Computed values

crystal	symmetry	case	theory	remark	surface energy γ [J m⁻²]
Sr2SnO4	Cmce	(110) surface, 7.8 Å film	r2SCAN+D3(BJ)	-	1.44
monoclinic Ni3Sb2As2 (010) surface	P2_1/c	slab thickness = 12.7 Å	HSE06	doubtful: it includes the strain energy of another functional's geometry	0.83